First-principles data

PBEsol run on Ga1 H4 In1 Rb2 (Amm2) finished: lowest Γ-point phonon frequency excluding acoustic modes (imaginary reported as negative) = 61.83 1/cm
PBEsol run on Cs1 S2 V1 (C2/c), uniaxial [010] strain of -3% finished: lowest Γ-point phonon frequency excluding acoustic modes (imaginary reported as negative) = 44.99 1/cm